Calculated properties

Sr8PtBi5 (I-4), Pt_i⁰ defect, supercell size: 28 atoms; HLE17; density of states within about 0.4 eV of the Fermi level 0.260 states/eV per atom
ZrRhNiIn (F-43m); HISS; density of states within about 0.4 eV of the Fermi level 0.559 states/eV per atom
Nb3Ir (Pm-3n), Ga substituting for Ir, 1 in 8; HSE06; density of states within about 0.4 eV of the Fermi level 0.532 states/eV per atom
Fe4Pt5Pd (P4/mmm), Ni substituting for Fe (site 2 of 2), 12.5% Ni; PBEsol; density of states within about 0.4 eV of the Fermi level 0.962 states/eV per atom; spin polarisation near the Fermi level -18.45 %; net spin moment of the cell 24.98 μB; largest spin moment on one atom 3.090 μB
Ti6PdIn (Pm-3); HSE06; density of states within about 0.4 eV of the Fermi level 0.715 states/eV per atom
Pt6Ge3Si (C2/m), Pd_Pt defect (next to 3 Ge, 5 Pt and 2 Si), on 1 of 18 sublattice sites; PBEsol; density of states within about 0.4 eV of the Fermi level 0.350 states/eV per atom
Ti2GaC MAX phase (P63/mmc), Sc substituting for Ti, 1 in 16; r2SCAN+SOC; density of states within about 0.4 eV of the Fermi level 0.371 states/eV per atom
rock-salt gallium telluride, Bi_Ga defect, on 1 of 27 sublattice sites; LDA (remark: doubtful); density of states within about 0.4 eV of the Fermi level 0.454 states/eV per atom
Mo2GaC (R3m); r2SCAN; density of states within about 0.4 eV of the Fermi level 0.526 states/eV per atom
Hf2Nb2C3 (P-1), V_C⁰ defect (next to 3 Hf and 3 Nb), supercell size: 35 atoms; HSE06; density of states within about 0.4 eV of the Fermi level 0.286 states/eV per atom
Cd5Sn3Se8 (R-3m), V_Cd⁰ defect (site 2 of 3), supercell size: 32 atoms; PBEsol; density of states within about 0.4 eV of the Fermi level 0.213 states/eV per atom
Nb7Au (P4/mmm), neutral B interstitial, 32-atom cell; PBEsol; density of states within about 0.4 eV of the Fermi level 0.851 states/eV per atom